We ran DFT (r2SCAN) on CsTaO3 [R3m] and found that its total magnetic moment per atom is 0.00 μB per atom.
When K2Mn5S6 [F222, No. 22] is calculated with DFT (r2SCAN), the total magnetic moment per atom is 0.38 μB per atom.
We ran hybrid DFT (HSE06) on TlMo2F7 [Fm-3m, No. 225] and found that its total magnetic moment per atom is 0.00 μB per atom.
We ran r2SCAN+U on Mn7In2O10 [R3m, No. 160] and found that its total magnetic moment per atom is 0.26 μB per atom.